First-principles data

MGGAC gives trigonal Co<sub>6</sub>N in P-31m (spins alternating (0001) planes) a net magnetic moment μ of 0.00 μ_B/atom. DFT-r2SCAN gives ZnIn4P4S in R3m an a-axis lattice constant of 4.127 Å, a c-axis length of 50.18 Å, a density of 4.581 g cm⁻³ and an avg. NN distance r<sub>NN</sub> of 2.483 Å. SevenNet-0 (machine-learned potential) predicts that monoclinic Ge<sub>6</sub>Si<sub>5</sub>C<sub>3</sub> in Cm (+1% uniaxial strain along [001]) (remark: doubtful: it relaxed to a cell whose proportions differ from the given one's by over 8%) has a strain energy of 0.400 meV/atom and a stress along the uniaxial loading direction (positive for tension) of 0.760 GPa. HSE06+D3(BJ) gives α-SnO (-2.4% uniaxial strain along [110]) a mean density of states in a window of roughly ±0.2 eV centred on E<sub>F</sub> of 0.043 states/eV per atom, a strain energy of 6.240 meV/atom and a stress along the uniaxial loading direction (positive for tension) of -4.966 GPa. r²SCAN+SOC gives tetragonal Ta<sub>2</sub>RuGe<sub>2</sub> in P4/mbm a mean density of states in a window of roughly ±0.2 eV centred on E<sub>F</sub> of 0.277 states/eV per atom. DFT-PBEsol predicts that Y3Fe3Sn in Cmcm has a mean atomic volume of 19.4 Å^3/atom. r²SCAN-L gives orthorhombic SrCd<sub>2</sub>YTe<sub>4</sub> in Imma (Imma order with 62% unlike pairs) a mean density of states in a window of roughly ±0.4 eV centred on E<sub>F</sub> of 0.445 states/eV per atom. DFT-HSE06 predicts that tetragonal PbS<sub>2</sub> in P4/nmm has a mean atomic volume of 22.4 Å^3/atom. DFT-PBEsol gives tetragonal Ta<sub>2</sub>Cu<sub>3</sub> in I4/mmm a mean density of states in a window of roughly ±0.2 eV centred on E<sub>F</sub> of 0.793 states/eV per atom. GW (G₀W₀@PBEsol) predicts that MgHg2Zn2Se5 in I-4m2 has a calculated minimum direct band gap of 1.138 eV. PBEsol+DMFT predicts that tetragonal V<sub>2</sub>GaS<sub>4</sub> in I4<sub>1</sub>/amd (+1% uniaxial strain along [110]) has a largest screened d-shell local moment in the paramagnetic phase of 2.359 μB and a largest equal-time local magnetic moment of any d shell of 2.671 μB. DFT-r2SCAN predicts that hexagonal Hf<sub>3</sub>GaC<sub>2</sub> in P6<sub>3</sub>/mmc has a mean density of states in a window of roughly ±0.4 eV centred on E<sub>F</sub> of 0.218 states/eV per atom.